Calculated properties

- α-stannous oxide (space group P4/nmm, no. 129), Y_Sn-Na_Sn pair, charge 0, atom: Na with 4 O at 2.30 to 2.35 Å, part of the defect: r²SCAN ΔSCF (remark: such values missed their lab check, which had only other elements) Na 1s binding energy minus that of sodium substituting for tin in charge state -1 0.29 eV, initial-state contribution to the Na 1s core-level shift relative to substitutional Na on the Sn site in charge state -1 0.23 eV, final-state contribution to the Na 1s core-level shift relative to Na on the Sn site in charge state -1 0.06 eV